Calculations on C14H18Br2I2N2 [P-1] with r2SCAN+rVV10 yield an electric field gradient V_zz at N of -2.77 ×10²¹ V/m², a (V_xx − V_yy)/V_zz at the N site of 0.70, a magnitude of the N quadrupole coupling constant of 1.37 MHz, a highest N NQR frequency of 1.26 MHz, an electric field gradient V_zz at Br of 48.0 ×10²¹ V/m² and a (V_xx − V_yy)/V_zz at the Br site of 0.05. Calculations on Cs2SeBr4 [I4/mmm] with r2SCAN+rVV10 yield an electric field gradient V_zz at Br of 39.2 ×10²¹ V/m², a (V_xx − V_yy)/V_zz at the Br site of 0.01, a magnitude of the Br quadrupole coupling constant of 292 MHz and a highest Br NQR frequency of 146 MHz.